Computed values

formula	system	method	remark	E_rel (rutile reference) [meV per formula unit]
Sb/N co-substituted TiO2 (α-PbO2 type, 16 f.u., 1 Sb replacing Ti and 1 N replacing O)	lowest arrangement found, stress-free	r2SCAN+rVV10	this method missed its lab check; these methods wrongly put other TiO2 phases below rutile; the α-PbO2-type cell's phonons weren't tested	-26.1
anatase TiO2 co-doped with 1 Sc and 1 V on Ti sites per 16 formula units	lowest arrangement found, stress-free	r2SCAN+rVV10	this method missed its lab check; these methods wrongly put other TiO2 phases below rutile	7.9
anatase TiO2 co-doped with 1 In substituting for Ti and 1 interstitial Li per 16 formula units	lowest arrangement found, stress-free	HSE06 on r2SCAN+rVV10 geometries	the same calculation in r2SCAN+rVV10 missed its lab check; the rutile cell can't hold a distortion that may lower it; these methods wrongly put other TiO2 phases below rutile	-89.4
α-PbO2-type TiO2 with 1 Y for Ti and 1 Cl for O in 16 formula units	lowest arrangement found, stress-free	r2SCAN+rVV10	this method missed its lab check; the rutile cell can't hold a distortion that may lower it; the α-PbO2-type cell is partly reconstructed; these methods wrongly put other TiO2 phases below rutile; the α-PbO2-type cell's phonons weren't tested	-23.4
(Be, W) co-doped anatase TiO2 (1 Be_Ti + 1 W_Ti in 16 f.u.)	lowest arrangement found, stress-free	r2SCAN+rVV10	this method missed its lab check; the rutile cell is partly reconstructed; the rutile cell can't hold a distortion that may lower it; these methods wrongly put other TiO2 phases below rutile	29.5
(La, Cl) co-doped anatase TiO2 (1 La_Ti + 1 Cl_O in 16 f.u.)	lowest arrangement found, stress-free	r2SCAN+rVV10	this method missed its lab check; the rutile cell can't hold a distortion that may lower it; these methods wrongly put other TiO2 phases below rutile	46.0
TiO2:Sc,P (α-PbO2 type, 1 Sc_Ti + 1 P_Ti per 16 f.u.)	lowest arrangement found, stress-free	DFT (LDA)	the same calculation in r2SCAN+rVV10 missed its lab check; these methods wrongly put other TiO2 phases below rutile; the α-PbO2-type cell's phonons weren't tested	-17.5
α-PbO2-type TiO2 with 1 In for Ti and 1 P for Ti in 16 formula units	lowest arrangement found, stress-free	HSE06 on r2SCAN+rVV10 geometries	the same calculation in r2SCAN+rVV10 missed its lab check; these methods wrongly put other TiO2 phases below rutile; the α-PbO2-type cell's phonons weren't tested	-26.1